First-principles data

We ran r²SCAN+rVV10 on polar orthorhombic (Pca21) Hf0.5Zr0.5O2 with Al on 6.25% of the cation sites, Ti on 3.12% of the cation sites and compensating vacancies on 1.56% of the O sites (stress-free, one quasi-random Zr15Hf14Al2TiO63 cell, uniform polarization reversal through the tetragonal structure) (remark: not checked against measurements; the tetragonal structure is distorted) and found that its switching barrier is 55.5 meV per formula unit, its energy of the reversed state relative to the start, with the dopants left in place is 44.1 meV per formula unit and its spontaneous polarization (half the charge switched along c) is 42.6 μC/cm².

When polar orthorhombic (Pca21) ZrO2 with N on 1.56% of the anion sites and H on 1.56% of the anion sites (stress-free, Zr32O62NH cell, uniform polarization reversal with oxygen crossing the cation planes, through Pbcm) is calculated with HSE06 on r²SCAN+rVV10 geometries (remark: not checked against measurements), the switching barrier is 160.2 meV per formula unit.

When orthorhombic Pca2₁ ZrO₂ (biaxial strain -2% in the (101) film plane, domain-wall-free polarization switching through the t-phase) is calculated with GGA-PBEsol (remark: not checked against measurements), the switching barrier is 42.3 meV per formula unit and the spontaneous polarization (half the charge switched along c) is 59.1 μC/cm².

When wurtzite-structure AlN with an overall cation-site Y fraction of 16.7% and the dopants placed only in every other basal plane (mechanically free, Al₄₀Y₈N₄₈ cell, lowest of the unconstrained pathways found for reversing the polarization of 48 formula units) is calculated with r²SCAN (remark: not checked against measurements), the switching barrier is 68.1 meV per formula unit.

We ran HSE06 on r²SCAN+rVV10 geometries on Pca2₁ ZrO₂ with Sc on 6.25% and V on 6.25% of the cation sites (stress-free boundary conditions, one quasirandom Zr₂₈Sc₂V₂O₆₄ simulation cell, whole-cell polarization switching that swaps polar and spacer layers) (remark: not checked against measurements) and found that its switching barrier is 14.5 meV per formula unit.

When Pca2₁ HfO₂ with Al on 3.12% and P on 3.12% of the cation sites (zero stress, single Hf₃₀AlPO₆₄ SQS, homogeneous polarization switching via the tetragonal phase) is calculated with r²SCAN+rVV10 (remark: not checked against measurements; a more distorted form of the stress-free polar phase is lower; the tetragonal structure is distorted), the switching barrier is 51.6 meV per formula unit, the energy of the reversed state relative to the start, with the dopants left in place is -7.5 meV per formula unit and the spontaneous polarization (half the charge switched along c) is 44.8 μC/cm².

We ran r²SCAN on Pca2₁ ZrO₂ with Mg on 6.25% and W on 6.25% of the cation sites (stress-free boundary conditions, one quasirandom Zr₂₈Mg₂W₂O₆₄ simulation cell, whole-cell polarization switching that swaps polar and spacer layers) (remark: not checked against measurements; another path to the same state is lower) and found that its switching barrier is 44.2 meV per formula unit.

We ran HSE06 on r²SCAN+rVV10 geometries on Pca2₁ HfO₂ with Y on 6.25% and Nb on 6.25% of the cation sites ((001) thin film, in-plane biaxial strain -2%, one Hf₂₈Y₂Nb₂O₆₄ quasirandom supercell, homogeneous ferroelectric switching with the path passing through the tetragonal polymorph) (remark: not checked against measurements) and found that its switching barrier is 61.5 meV per formula unit.

When wurtzite ZnO with Cd on 25% of the cation sites ((0001) film at +1% biaxial strain, one quasi-random Zn36Cd12O48 cell, uniform polarization reversal through the layered hexagonal structure) is calculated with LDA (remark: not checked against measurements), the switching barrier is 196.9 meV per formula unit, the energy of the reversed state relative to the start, with the dopants left in place is 0.7 meV per formula unit and the spontaneous polarization (half the charge switched along c) is 77.3 μC/cm².

When the polar Pca2₁ phase of HfO₂ with 6.25 cat.% Ba and compensating vacancies on 3.12% of O sites ((001) film biaxially strained by +2%, one Hf₃₀Ba₂O₆₂ SQS, P reversal in 32 f.u., lowest path found, path unconstrained) is calculated with GGA-PBEsol (remark: not checked against measurements), the switching barrier is 25.1 meV per formula unit.

When the polar Pca2₁ phase of ZrO₂ with 3.12 cat.% Zn and compensating vacancies on 1.56% of O sites ((111) film biaxially strained by 0%, one Zr₃₁ZnO₆₃ SQS, P reversal in 32 f.u., lowest path found, path unconstrained) is calculated with r²SCAN+rVV10 (remark: not checked against measurements), the switching barrier is 25.0 meV per formula unit.

When polar orthorhombic (Pca21) HfO2 with C on 1.56% of the anion sites and compensating vacancies on 1.56% of the O sites (stress-free, Hf32CO62 cell, uniform polarization reversal with oxygen crossing the cation planes, through Pbcm) is calculated with LDA (remark: not checked against measurements), the switching barrier is 186.4 meV per formula unit, the energy of the reversed state relative to the start, with the dopants left in place is 0.2 meV per formula unit and the spontaneous polarization (half the charge switched along c) is 73.7 μC/cm².